DFT results

TlBiSnO₆ (P312) | r2SCAN | net magnetic moment μ: 0.0 μB per atom
CdTe (Pnma) | r2SCAN+rVV10 | net magnetic moment μ: 0.0 μB per atom